Compound & System & Theory & Remark & Base-10 logarithm of the per-bond Eyring rate in s⁻¹ at 80 °C and an etchant concentration of 1 mol L⁻¹ \\
\hline
aqueous-phase scission of the aluminum–nitrogen bond in AlF2(H2O)-NHAl(OH)2(H2O) (a molecular model for AlN) by the HF2⁻ ion & pathway with the entering group first bound to the metal, at 1 M etchant with 3 more explicit waters & ωB97M-V/C-PCM//B3LYP-D4 & this method missed its lab check; the change with temperature is unreliable; the metal has fewer neighbors than in many solids, so may react far more easily than its film; the metal may hold too few waters; ωB97M-V's barriers on metals are below measured ones; forms with a further bridge, which can be much lower, were left out & 6.5 \\
Ge(OGeH3)3-GeH3 + HF2⁻ in water, Ge-Ge bond cleavage (cluster model of native-oxide-capped germanium) & associative pathway, 3 additional explicit waters, etchant concentration 1 mol/L & r²SCAN-D4/SMD//B3LYP-D4 & this method missed its lab check; the change with temperature is unreliable; rough, as its top isn't a saddle; ωB97M-V's barriers for Ge and SiGe are far above those from measured etch rates & -9.4 \\